| Compound | Case | Theory | Remark | Stable charge across the gap of β-Ga2O3 [e] |
|---|---|---|---|---|
| V_O + F near the interface of amorphous SiO₂ on beta-Ga₂O₃(-201) | 1.0 Å into the β-Ga2O3 from interface 1 | DFT-HSE06 | one site in one model; shallow levels aren't counted | 1 |